Simulation summary

According to r2SCAN+rVV10, neutral Te on the In site (TeIn) in Ni2InTe [Pbcm] (32-atom cell, chemical potentials of the pure elements) (remark: doubtful: it includes the strain energy of another functional's geometry) has a formation energy of -0.25 eV.
At the vdW-DF3-opt1 level, a neutral S vacancy defect (VS) in Cu3TeS3F [R3m] (32-atom cell, chemical potentials of the pure elements) (remark: doubtful: it includes the strain energy of another functional's geometry) shows a formation energy of 1.39 eV.